At the r2SCAN level, an In atom (bonded to 6 O; 3.12 Å from the defect) at interstitial H (charge +1; as a hydroxyl; nearest metals Ga at 2.3 Å, Zn at 2.5 Å, In at 2.7 Å, Ga at 2.7 Å and Zn at 2.8 Å) in amorphous In-Ga-Zn oxide (In:Ga:Zn = 2:1:1) (remark: not checked against measurements; a learned potential made the glass; without the cell's charged background, about 0.2 eV higher per unit of positive charge; with the core hole its sign may differ) shows an initial-state contribution to the In 1s binding energy shift from the average over In atoms in the defect-free film of -0.34 eV and an initial-state ΔBE(In 1s) vs. the same atom without the defect of 0.10 eV.
At the r2SCAN+rVV10 level, a rearranged form of amorphous InGaZnO4 with OH, after adsorbing 6.9 HF per nm² (1.16 nm² cell) (remark: a rebuilt layer, which a real surface needn't reach; from a provisional projection; one patch of a glass that a learned potential made) shows a baseline mean ICOHP per surviving In–O back bond, prior to modification, surface In that goes on to bond 1 added F of -3.98 eV and a mean ICOHP of the intact In–O back bonds after modification, for surface In bonded to 1 added F of -3.51 eV.
According to RPBE at r2SCAN's lattice, the B_Si–C_i center in 4H-silicon carbide (space group P63mc, No. 186) (4H polytype, charge -1, Cs symmetry, local vibrational mode: the 3rd highest of 3, mostly of atoms other than the defect's C and B, in a phonon gap) (remark: its lab check passed, but had no case like this) has a vibrational frequency in the harmonic approximation of 699 cm-1.
At the ωB97M-V/SMD//B3LYP-D4 level, the second transition state for cleavage of the Si–O bond in the SiO2 cluster model Si(OH)2F-OSi(OH)3 by OH⁻ in water (6 further explicit waters, etchant at 1 mol/L, associative path; at this point: Si-O breaks) shows a WBI of the Si–O bond to the leaving group of 0.21, an IAO charge on the central Si atom of 1.94 e and an IAO atomic charge on the departing O atom of -1.06 e.
According to rev-vdW-DF2//r2SCAN+rVV10, atomic F adsorbed on diamond(111), with one H on each top C atom (coverage 1.14 per nm²) (remark: not checked against measurements; the gap nearly closes, so it's sensitive to the cell and method; at best metastable, as a reacted form is lower in r2SCAN+rVV10) has an energy of adsorption, negative when adsorption is favorable of -1.92 eV and an E(adsorbate/surface) − E(surface) − ½E(F2) of -0.74 eV.
At the r2SCAN molecular dynamics level, one impact of a neutral 15 eV Ar atom on rearranged form of amorphous SiO2 with F (incident along the normal, aimed at a point 0.1 Å from the highest Si atom, on a line that passes 0.89 Å from F 0.8 Å above the top and 0.10 Å from Si 0.4 Å below the top, slab at 0 K, depths below the host's highest atom, negative above it) (remark: the total energy wasn't well conserved; one trajectory, not a mean; a learned potential made the glass) shows a ΔE_pot at 1.3 fs of -0.01 eV, a ΔE_pot at 8.9 fs of 0.10 eV, a ΔE_pot at 16.7 fs of 1.39 eV, a ΔE_pot at 25.5 fs of 4.56 eV, a ΔE_pot at 39.3 fs of 5.10 eV and a ΔE_pot at 65.9 fs of 9.70 eV.
According to ωB97M(2)//PBE0-D3(BJ), the gas-phase reaction B(NEt2)3 + HF → BF(NEt2)2 + HNEt2 (remark: not checked against measurements; the barrier from the reactants' complex may be much higher) has a one-step enthalpic barrier at 298 K, measured from the isolated reactants of 39.8 kJ/mol.
According to r2SCAN+rVV10, parallel bilayer MoSe2 on the sliding pathway with initial state AbA BcB and final state AbA CaC (out-of-plane pressure of 2 GPa, stacking labeled bottom to top, anions in uppercase) (remark: this method missed its lab check) has a shear domain wall width (Frenkel-Kontorova model) of 3.02 nm.
At the harmonic transition-state theory on r2SCAN+rVV10//rev-vdW-DF2 level, the reaction Co(iPr-dad)2* → Co(iPr-dad)* + iPr-dad* on Al/Co-terminated CoAl(110) (iPr-dad: 1,4-diisopropyl-1,4-diazabutadiene) (remark: the same calculation in rev-vdW-DF2 missed its lab check on barriers; the energy of spin polarization is rev-vdW-DF2's; may be off by tenths of an eV, from the treatment of spin; may be too high, as its change with spin is borrowed; DFT didn't follow the whole path; the slab's lower magnetic state isn't used) shows a 200 °C forward rate constant, log10(k/s⁻¹) of 4.7, a 300 °C forward rate constant, log10(k/s⁻¹) of 6.5, a 400 °C forward rate constant, log10(k/s⁻¹) of 7.7 and a log10 of the reverse rate constant in s⁻¹ at 300 °C, per site at unit coverages of -17.1.
At the LAK level, LuZn12 (space group I4/mmm) (r2SCAN structure) shows a vF (Fermi-surface average) of 11.3 ×10⁵ m/s.
At the r2SCAN level, a Si dangling bond (backed by three O) near the interface of SiO2 on Si(001) (model 2) (2.6 Å into the amorphous SiO2 from interface 1, total charge 0, reaction: Si• + H2O → Si-OH + H) (remark: one path at one site in one model; not checked against measurements) shows an initial-state energy relative to the isolated neutral dangling bond and gas-phase H2O of -0.28 eV, a ΔETS vs. DB⁰ + H2O(g) of 0.71 eV and a final-state energy, EFS, with the bare neutral dangling bond and H2O in the gas phase as the energy zero of -0.68 eV.
According to r2SCAN+rVV10, parallel-stacked bilayer InSe switched from AbbA BccB to AbbA CaaC by interlayer sliding (stacking written from the bottom layer up, anion sites capitalized) (remark: not checked against measurements) has a 2D elastic stiffness constant C11 of the monolayer of 59.9 N/m and a 2D elastic stiffness constant C12 of the monolayer of 17.5 N/m.
According to harmonic transition-state theory on optB88-vdW//rev-vdW-DF2, the decomposition of chemisorbed or physisorbed AlFI2 to surface-bound AlI2 and F on Al/Ni-terminated NiAl(110) (remark: the same calculation in rev-vdW-DF2 missed its lab check on barriers; a bond is so stretched that an adsorbate may be little more than its pieces) has a 200 °C forward rate constant, log10(k/s⁻¹) of 5.4, a 300 °C forward rate constant, log10(k/s⁻¹) of 6.7 and a 400 °C forward rate constant, log10(k/s⁻¹) of 7.7.
At the ωB97M-V/SMD//B3LYP-D4 level, the second intermediate in the aqueous cleavage of the Si-O bond of Si(OH)F2-OH by HF2⁻ (3 further explicit waters, etchant at 1 mol/L, associative path; at this point: adduct) shows a WBI of the Si–O bond to the leaving group of 0.48, an IAO charge on the central Si atom of 1.95 e and an IAO atomic charge on the departing O atom of -0.78 e.
According to LAK on r2SCAN geometries, an H atom (of a hydroxyl; nearest O at 0.991 and 1.71 Å; its O has Ga at 2.01 Å (which has 5 O), Ga at 2.11 Å (6 O), In at 2.25 Å (5 O)) at an O vacancy holding two H (charge +2; as one H on metal and a hydroxyl; the missing O was bonded to 3 Ga; nearest metals Ga at 1.8 Å, Ga at 2.4 Å, Ga at 2.8 Å, Ga at 2.9 Å and Ga at 3.1 Å) in non-crystalline In–Ga–Zn oxide with [In]:[Ga]:[Zn] = 1:4:1 (remark: such values missed their lab check, which had only other elements; a learned potential made the glass) has a ²H quadrupolar coupling constant (C_Q) of 0.212 MHz and an EFG tensor asymmetry of 0.05.
At the rev-vdW-DF2 level, CH2CH2OH on Ru(0001) precovered with 1.3 ethylbenzene molecules per nm² (1.59 nm² cell, PhEt: ethylbenzene) (remark: this method missed its lab check on clean surfaces) shows a formation energy taking CH4(g), H2O(g) and H2(g) as reference states of 1.45 eV.
At the PBEsol + Boltzmann transport with a constant mean free path level, orthorhombic ScAlGe (space group Cmcm, No. 63) (at the r2SCAN equilibrium geometry, lattice constants ordered a < c < b) (remark: not checked against measurements) shows a transverse orbital magnetoresistance Δρ/ρ at Bλ = 100 T nm (averaged over three axes) of 1.4 %, a transverse orbital magnetoresistance Δρ/ρ at Bλ = 1000 T nm (averaged over three axes) of 37 %, a three-axis-averaged longitudinal orbital magnetoresistance at Bλ = 100 T·nm of 0.53 % and a three-axis-averaged longitudinal orbital magnetoresistance at Bλ = 1000 T·nm of 15 %.
According to HSE06-D3//r2SCAN+rVV10, SiMe4 adsorbed on fluorinated monoclinic ZrO2(-111), with 18.0 F per nm² (molecular adsorption, coverage 0.75 nm⁻²) (remark: not checked against measurements; the surface is metastable, as it has a lower form) has an energy of adsorption, negative when adsorption is favorable of -0.52 eV.
At the r2SCAN+rVV10 level, SiH4 on 1 ML H-capped Si(111) (one H atop each top Si) (molecular adsorption, coverage 0.87 nm⁻²) shows a net Bader charge of the adsorbate of 0.00 e and a vacuum energy level shift on adsorption of 0.00 eV.
At the LAK on r2SCAN geometries level, an O atom (bonded to 1 In and 2 Ga at 1.87 to 2.12 Å) in amorphous In-Ga-O with In:Ga = 1:5 (pristine, quenched model 1) (remark: such values missed their lab check; a learned potential made the glass) shows an oxygen-17 quadrupolar coupling C_Q of 5.36 MHz.
At the LDA level, scandium-doped wurtzite GaN (33.3% of cation sites) ((0001) film, equibiaxial strain +2%, one SQS realization (Ga32Sc16N48), single polarization domain) (remark: not checked against measurements) shows an elastic constant C11 of 273 GPa, an elastic constant C12 of 134 GPa, an elastic constant C13 of 122 GPa, an elastic constant C33 of 185 GPa and an elastic constant C44 of 86 GPa.
At the RPBE//rev-vdW-DF2 level, the elementary step *Al(acac)I2 → *AlI2 + *acac on IrAl(110) (Al/Ir-terminated) (acac: acetylacetonate) (remark: the barrier may be far too high, as the path may not begin at the reactant's lowest pose; DFT didn't follow the whole path) shows a forward activation barrier from the adsorbed reactant of 1.01 eV and an apparent activation barrier, referenced to the gas-phase reactant of 1.00 eV.
According to r2SCAN+rVV10, one Sn adatom on free-standing monolayer h-BN with a Stone-Wales defect (adsorption from the upper side, 72 sheet atoms per supercell) (remark: the atom heals the defect) has an energy of the highest occupied state referenced to the atom-side vacuum level of -5.12 eV and a LUMO energy relative to the vacuum level on the atom's side of -2.55 eV.
According to r2SCAN with spin–orbit coupling + Boltzmann transport with a constant mean free path, tetragonal CaRu2As2 (space group I4/mmm, No. 139) (at the r2SCAN equilibrium geometry) (remark: the same calculation in r2SCAN missed its lab check) has an ordinary Hall coefficient for B ∥ a and ωcτ ≪ 1 at 295 K (RH < 0 for electrons) of 2.60 ×10⁻¹⁰ m³/C, a low-field ordinary Hall coefficient RH at 295 K for B ∥ c of -4.47 ×10⁻¹⁰ m³/C and an ordinary RH at 295 K (low-field limit, directional average, negative if electron-like) of 0.242 ×10⁻¹⁰ m³/C.
According to CCSD(T)//ωB97X-D3(BJ), the gas-phase dissociative ionization e⁻ + SiMe(vinyl) → SiMe⁺ + C2H3 + 2 e⁻ (remark: not checked against measurements) has an Eth (thermochemical, 0 K) of 10.64 eV.
According to HSE06-D3(BJ)//r2SCAN+rVV10, the reaction [C2H3O2]* + Hf(NMe2)4 → NMe2* + [C2H3O2]Hf(NMe2)3* (Hf(NMe2)4 = tetrakis(dimethylamido)hafnium) at a full inhibitor layer of acetic acid (bound by AcOH + OH* → C2H3O2* + H2O; 4.1 per nm²) on amorphous MoO3, OH coverage 4.1 nm⁻² (native MoOx model) (in-plane cell area 1.46 nm²) (remark: not checked against measurements; a lower path may exist; from a constrained structure, not a true saddle; includes a rearrangement of the surface; one patch of a glass that a learned potential made; the reference layer relaxed to a lower form) has an activation energy from the adsorbed state of 0.88 eV.
According to r2SCAN, a Ga atom (bonded to 4 O; 2.20 Å from the defect) at an O vacancy holding one H (charge +1; as H on metal; the missing O was bonded to 3 In and 1 Ga; nearest metals In at 1.9 Å, In at 2.5 Å, In at 2.6 Å, Ga at 2.7 Å and Zn at 3.0 Å) in non-crystalline In–Ga–Zn oxide with [In]:[Ga]:[Zn] = 1:2:1 (remark: not checked against measurements; a learned potential made the glass; includes a lasting rearrangement of the glass; without the cell's charged background, about 0.2 eV higher per unit of positive charge; with the core hole its sign may differ) has an initial-state contribution to the Ga 1s binding energy shift from the average over Ga atoms in the defect-free film of 0.25 eV and an initial-state ΔBE(Ga 1s) vs. the same atom without the defect of 0.03 eV.
According to r2SCAN+rVV10, an O atom (bonded to C, and to Ti of the surface; O-C 1.17 Å, O-surface Ti 2.45 Å; one of 3 alike) of intact adsorbed W(CO)6 on bare (100) face of TiN (surface coverage 0.86 nm⁻²) has a height above the topmost non-hydrogen atom of the adsorbate-free surface of 2.3 Å.
At the scalar-relativistic Hartree-Fock level, the gallium–silver neutral-atom pair in isolation (lowest state found, E(AB) − E(A) − E(B)) (remark: not checked against measurements) shows an interaction energy at a separation of 0.3 Å of 9076.6 eV, an interaction energy at a separation of 0.35 Å of 6068.2 eV, an interaction energy at a separation of 0.4 Å of 4235.4 eV, an interaction energy at a separation of 0.45 Å of 3062.0 eV, an interaction energy at a separation of 0.5 Å of 2184.1 eV and an interaction energy at a separation of 0.6 Å of 1156.7 eV.
According to r2SCAN, the threading edge dislocation (TED) in hexagonal indium nitride (InN) (space group P63mc, No. 186) (Burgers vector 1/3⟨11-20⟩, line along [0001], glide plane (1-100), core structure: 4 ring, dipole array with cores 20 Å apart) (remark: not checked against measurements; the cell has little or no gap, so it may not be converged) has a shortest In-N bond length at the dislocation core of 2.11 Å and a d_max(In–N) at the core of 2.51 Å.
At the DD-PBE0 on HSE06 geometries level, a Sn_Si center in beta-silicon nitride (charge -1, spin 1/2, about Cs symmetry, nucleus: Si with 4 N at 1.71 to 1.73 Å, 5.88 Å from the atom with the most spin, mean of 2 alike) (remark: this charge is never the stable one; the isotropic part lacks core polarization) shows an isotropic hyperfine constant a(²⁹Si) of -6.69 MHz and a b(²⁹Si) (A∥ = a + 2b) of -0.31 MHz.
According to r2SCAN-D4//ωB97X-D3(BJ), gaseous C3H6 (name: propene) has an adiabatic IP of 9.30 eV.